{"formula": "Zr₄Ge₃Si₅", "sg": "Amm2", "case": "(013) surface plane", "xc": "r2SCAN", "surface energy [J/m²]": 1.47}
{"formula": "chromium boride (Cr₅B₃)", "sg": "I4/mcm", "case": "(213) surface plane, no spin", "xc": "r2SCAN", "surface energy [J/m²]": 3.44}
{"formula": "potassium tantalum nitride (K₃Ta₄N₈)", "sg": "P4̄", "case": "(101) surface plane", "xc": "r2SCAN", "surface energy [J/m²]": 1.16}
{"formula": "Hf2ZrTa2Fe2Os5Ir3Al5", "sg": "C2", "case": "(10-2) surface, no spin", "xc": "r2SCAN", "surface energy [J/m²]": 2.80}
{"formula": "Sr₄SnSe₂S₃", "sg": "Imm2", "case": "(101) surface plane", "xc": "r2SCAN", "surface energy [J/m²]": 0.38}
{"formula": "Na₃Ge₃TaSi₂O₁₄", "sg": "P1", "case": "(001) surface plane, another cut", "xc": "r2SCAN", "remark": "may be polar", "surface energy [J/m²]": 0.97}
{"formula": "SnGe9", "sg": "I-4m2", "case": "(105) surface", "xc": "r2SCAN+rVV10", "surface energy [J/m²]": 1.23}
{"formula": "BaSrI4", "sg": "P212121", "case": "(210) surface", "xc": "r2SCAN+rVV10", "surface energy [J/m²]": 0.28}
{"formula": "HgIn₁₄Ge₆S₂₈", "sg": "P1̄", "case": "(100) surface plane", "xc": "r2SCAN", "remark": "perhaps lowered by a distortion", "surface energy [J/m²]": 0.32}
{"formula": "sodium lithium tin oxide (Na₃LiSn₂O₆)", "sg": "C2/m", "case": "(131) surface plane", "xc": "r2SCAN", "surface energy [J/m²]": 0.84}
{"formula": "titanium oxide (TiO)", "sg": "Pm3̄m", "case": "(110) surface plane", "xc": "r2SCAN", "surface energy [J/m²]": 1.56}
{"formula": "Sc2TaS6", "sg": "R-3", "case": "(11-29) surface", "xc": "r2SCAN+D4", "surface energy [J/m²]": 0.27}
{"formula": "Lu₂Zn₆Th₂O₆S₇", "sg": "Amm2", "case": "(001) surface plane", "xc": "r2SCAN", "surface energy [J/m²]": 0.75}
{"formula": "corundum-type Ti₂O₃", "case": "(011̄2) surface plane", "xc": "r2SCAN", "surface energy [J/m²]": 1.26}
{"formula": "BaBiO₂(NO₃)", "sg": "Cm", "case": "(131) surface plane", "xc": "r2SCAN", "surface energy [J/m²]": 0.41}
{"formula": "Zn₂SnSiN₄", "sg": "Pc", "case": "(210) surface plane", "xc": "r2SCAN+rVV10", "remark": "may be polar", "surface energy [J/m²]": 2.08}
{"formula": "intermetallic YMg₄Cu", "sg": "Cmmm", "case": "(230) surface plane", "xc": "r2SCAN", "surface energy [J/m²]": 1.01}
{"formula": "intermetallic ReIr₇", "sg": "Fm3̄m", "case": "(111) surface plane", "xc": "r2SCAN", "surface energy [J/m²]": 2.54}
{"formula": "CuHgZnScTe4", "sg": "I-4", "case": "(100) surface", "xc": "r2SCAN", "surface energy [J/m²]": 0.34}
{"formula": "intermetallic Ba₂IrPd", "sg": "P3̄m1", "case": "(101̄0) surface plane", "xc": "r2SCAN", "surface energy [J/m²]": 0.53}
{"formula": "intermetallic Nd₂CuGa₃", "sg": "P6/mmm", "case": "(0001) surface plane", "xc": "r2SCAN", "surface energy [J/m²]": 1.26}
{"formula": "Zr6Sn2C", "sg": "P21/c", "case": "(010) surface", "xc": "r2SCAN", "surface energy [J/m²]": 1.69}
{"formula": "calcium cadmium selenide (Ca₃CdSe₄)", "sg": "Pm3̄m", "case": "(310) surface plane", "xc": "r2SCAN+rVV10", "surface energy [J/m²]": 0.68}
{"formula": "CsThIr4Ge4", "sg": "P4/mmm", "case": "(001) surface", "xc": "r2SCAN", "surface energy [J/m²]": 0.33}
{"formula": "rhodium thorium oxide (Rh₂Th₂O₇)", "sg": "Fd3̄m", "case": "(111) surface plane", "xc": "r2SCAN", "remark": "may be polar", "surface energy [J/m²]": 0.91}
{"formula": "MgGa2SnAs4", "sg": "I-42m", "case": "(110) surface", "xc": "r2SCAN+rVV10", "surface energy [J/m²]": 0.78}
{"formula": "BiAl(AsO₃)(BO₃)", "sg": "P1", "case": "(101̄) surface plane", "xc": "r2SCAN", "surface energy [J/m²]": 0.69}
{"formula": "LiSrBiMoO₆", "sg": "P2₁/m", "case": "(012) surface plane", "xc": "r2SCAN", "surface energy [J/m²]": 0.45}
{"formula": "intermetallic LaNiRu", "sg": "Imma", "case": "(001) surface plane, no spin", "xc": "PBEsol", "surface energy [J/m²]": 1.59}
{"formula": "intermetallic Y₄Rh₃", "sg": "I4̄3d", "case": "(332) surface plane", "xc": "r2SCAN", "surface energy [J/m²]": 1.26}
{"formula": "sodium tantalum tungsten selenide (Na₅TaWSe₈)", "sg": "P4̄", "case": "(101) surface plane", "xc": "r2SCAN+rVV10", "surface energy [J/m²]": 0.28}
{"formula": "intermetallic FeNi₂₄Ga₇", "sg": "Pm3̄m", "case": "(100) surface plane", "xc": "r2SCAN", "surface energy [J/m²]": 2.20}